DFT (r2SCAN) predicts that Ga1 Ni2 Sb1 Ti2 (I-42d, tetragonal) has a formation energy of -0.65 eV per atom.
hybrid DFT (HSE06) gives Ba1 O3 Pd1 Sr1 (C2/m, monoclinic) a calculated least direct gap of 2.28 eV and a calculated band gap with spin-orbit coupling of 2.01 eV.
r²SCAN with spin–orbit coupling gives As2 Cs3 Sc1 (Ibam, orthorhombic) a valence spin splitting of 0.00 meV, a valence spin splitting coefficient α of 0.00 eV Å, a conduction spin splitting of 0.00 meV and a conduction spin splitting coefficient α of 0.00 eV Å.
DFT (r2SCAN) gives Al1 In8 La2 (P4/mmm, tetragonal) an interband ε2 (0.5 eV) of 118, an interband ε2 (0.75 eV) of 71, an interband ε2 (1 eV) of 49, an interband ε2 (1.25 eV) of 39, an interband ε2 (1.5 eV) of 31 and an interband ε2 (2 eV) of 19.